Calculated properties

Crystal	Space group	System	Theory	Remark	Result
Cu2MgZnP4O14	C2	-	HSE06 hybrid DFT	doubtful: two programs disagree under PBEsol	magnetization M 0.09 μB/atom
tetragonal Cr<sub>8</sub>N	P4<sub>2</sub>/mnm	(100) facet, 4.1 Å slab	DFT (PBEsol)	-	N(E) within ~0.2 eV of E<sub>F</sub> 1.100 states/eV per atom
tetragonal SnZn<sub>2</sub>Mg<sub>3</sub>	P4/mmm	neutral zinc vacancy defect, supercell size: 54 atoms	r2SCAN+rVV10	doubtful	N(E) within ~0.4 eV of E<sub>F</sub> 0.294 states/eV per atom
monoclinic AuCsClF<sub>2</sub>	C2/m	(100) facet, 9.4 Å slab	HSEsol	-	ionization potential 6.76 eV
tetragonal CuMg<sub>4</sub>O<sub>5</sub>	I4/mmm	(110) facet, 4.2 Å slab	HSE06 hybrid DFT	-	calculated band-gap energy 2.32 eV
monoclinic GaAgCa<sub>2</sub>N	P2<sub>1</sub>/m	(001) facet, 7.4 Å slab	r2SCAN meta-GGA	-	mean nearest-neighbor separation 2.320 Å; film thickness measured between the outermost atomic centers 5.056 Å; smallest interatomic separation 1.930 Å
La4Pt	I4/m	neutral H interstitial, 25-atom cell, from the pure elements	r2SCAN+D3(BJ)-ATM	-	energy of formation -0.82 eV
Zr2FePtSb2	I-42d, No. 122	Mn dopant on a Fe site (Mn_Fe), 1 in 4	DFT (PBEsol)	-	total spin magnetic moment of the cell 1 μB; largest on-site spin moment 0.754 μB
In2MnHfTiS6	C2	-	r2SCAN meta-GGA	-	density 4.662 g/cc; mean nearest-neighbor separation 2.580 Å; a-axis lattice constant 6.261 Å; lattice constant b 10.87 Å; c 7.628 Å; β (conventional cell) 105.3 deg
trigonal Al<sub>3</sub>CuPd<sub>2</sub>	P-3m1	-	r2SCAN meta-GGA	-	N(E) within ~0.4 eV of E<sub>F</sub> 0.224 states/eV per atom
orthorhombic CaBa<sub>3</sub>Te<sub>4</sub>	Cmmm	-	PBEsol+D3(BJ)	doubtful: it includes the strain energy of another functional's geometry	formation energy -1.69 eV per atom
W3Al8	-	(100) film, about 13 Å thick ({320} on the underlying tetragonal axes), with Co for the outermost Al	r2SCAN meta-GGA	doubtful: the cell isn't fully relaxed	calculated band-gap energy 0.00 eV